Simulation summary

formula  space group  system  functional  result
CuMg$_2$V$_2$O$_8$ (001) surface  P2$_1$/c  terminated by O (out of VO) over O, V (out of VO) and Mg  DFT-r2SCAN  local magnetic moment of the topmost Cu atoms 0.60 Bohr magnetons
triclinic CuB₂S₄O₁₆(1̄11)  P1̄  terminated by half a layer of O over 2 O, B, O, half a layer of O and O  DFT-r2SCAN  local magnetic moment of the topmost Cu atoms 0.73 Bohr magnetons
K$_2$OsCOBr$_5$ (001) surface  Pnma  terminated by O over Br, C, Br, Br and 2 K  r2SCAN+rVV10  local magnetic moment of the topmost Os atoms 0.43 Bohr magnetons
Mn(H$_2$PO$_4$)$_2$·2H$_2$O (100) surface  P2$_1$/c  terminated by 2 H (out of H$_2$O) over a half layer of O, H, O (out of H$_2$O) and HO$_2$  r2SCAN+U+rVV10  local magnetic moment of the topmost Mn atoms 4.28 Bohr magnetons
Ni(O$_2$)$_2$F$_2$ (010) surface  Pca2$_1$  terminated by a half layer of O over O, F, Ni, O, OF, OF, O, Ni, F, O, 2 O and O  r2SCAN+rVV10  local magnetic moment of the topmost O atoms 0.58 Bohr magnetons; local magnetic moment of the topmost Ni atoms 1.39 Bohr magnetons
monoclinic cupric fluoride (11$\bar{1}$) surface  P2$_1$/c  terminated by F over F and 2 Cu  DFT-r2SCAN  local magnetic moment of the topmost Cu atoms 0.74 Bohr magnetons
orthorhombic chromium monoboride (111) surface  -  terminated by B over Cr  DFT-r2SCAN  local magnetic moment of the topmost Cr atoms 1.45 Bohr magnetons
Ca4MnF10  R-3m  (01-15) surface, ending in 5 F over Ca4Mn  r2SCAN+U  local magnetic moment of the topmost Mn atoms 4.32 Bohr magnetons
ScMgCo$_4$ (110) surface  F$\bar{4}$3m  terminated by a half layer of Co over ScMgCo$_2$  DFT-r2SCAN  local magnetic moment of the topmost Co atoms 1.95 Bohr magnetons; local magnetic moment of the topmost Sc atoms 0.41 Bohr magnetons
EuAu2Si2  I4/mmm  (001) surface, ending in half a plane of Eu over Si  DFT-r2SCAN  local magnetic moment of the topmost Eu atoms 6.84 Bohr magnetons
Heusler Rh$_2$MnAl (111) surface  -  terminated by a half layer of Mn over Rh  DFT-r2SCAN  local magnetic moment of the topmost Mn atoms 4.15 Bohr magnetons
MgVO$_3$ (010) surface  Cmcm  terminated by O over MgV  DFT-r2SCAN  local magnetic moment of the topmost V atoms 0.67 Bohr magnetons
Cu2ZrF8  I222  (013) surface, ending in F over F and F  DFT-r2SCAN  local magnetic moment of the topmost Cu atoms 0.76 Bohr magnetons
MnCrO$_4$ (manganese(II) chromate)  Cmcm  (011)-oriented surface, terminated by 4 O over Cr  r2SCAN+U  local magnetic moment of the topmost Cr atoms 0.25 Bohr magnetons; local magnetic moment of the topmost Mn atoms 3.96 Bohr magnetons
beta-VO(SO4)  Pnma  (100) surface, ending in O (out of O3S) over O, V, O2S (out of O3S), O, O and O3S  r2SCAN+U  local magnetic moment of the topmost V atoms 0.65 Bohr magnetons
Nb$_4$FeP (100) surface  P4/mcc  terminated by a half layer of P over Nb  DFT-r2SCAN  local magnetic moment of the topmost Fe atoms 1.55 Bohr magnetons